First-principles data

Formula & Case & Functional & Remark & Result \\
\hline
SiO₂(101) (α-cristobalite, 4.9 single silanols/nm²) & reaction O-WF5* + H2Se → O-WF4(SeH)* + HF (co-reactant's ligand exchange; following O-H* + WF6 → O-WF5* + HF; the grafted W is bonded to one O of the surface), calculated in a cell of 1.63 square nanometers & r²SCAN+rVV10 & - & post-reaction HOMO level of the slab relative to E_vac (any gaseous by-product removed) -7.37 eV; vacuum-aligned lowest empty level of the slab after reaction and purge of any gaseous product -5.18 eV; reaction-induced change in the cell's outward surface dipole, with any gaseous byproduct removed, relative to the surface before the step -0.10 e Å \\
(0001) surface of β-Si₃N₄ covered with NH₂ (6.0 nm⁻²) and NH (6.0 nm⁻²) & reaction N-H* + BF3 → N-BF2* + HF (first ligand exchange), calculated in a cell of 1.50 square nanometers & r²SCAN+rVV10 & - & post-reaction HOMO level of the slab relative to E_vac (any gaseous by-product removed) -4.77 eV; vacuum-aligned lowest empty level of the slab after reaction and purge of any gaseous product -0.80 eV; reaction-induced change in the cell's outward surface dipole, with any gaseous byproduct removed, relative to the surface before the step -0.44 e Å \\
Si(100)-2×1 slab with one NH₂ on every dimer atom on one side of the row and one H on every dimer atom on the other & reaction N-H* + SiH3(NiPr2) → N-SiH3* + HNiPr2 (first ligand exchange), calculated in a cell of 1.18 square nanometers & r²SCAN+rVV10 & its k-points omit Γ, so the gap may be too wide & vacuum-referenced highest occupied level of the unreacted slab -4.53 eV; lowest unoccupied orbital energy of the unreacted slab on the vacuum scale -3.01 eV; post-reaction HOMO level of the slab relative to E_vac (any gaseous by-product removed) -4.60 eV; vacuum-aligned lowest empty level of the slab after reaction and purge of any gaseous product -3.07 eV \\
bare Cu2O(111) & reaction Si2Cl6 → SiCl3* + SiCl3* (dissociative adsorption; SiCl3 = trichlorosilyl), calculated in a cell of 1.24 square nanometers & r²SCAN+rVV10 & - & vacuum-referenced highest occupied level of the unreacted slab -5.20 eV; lowest unoccupied orbital energy of the unreacted slab on the vacuum scale -4.31 eV \\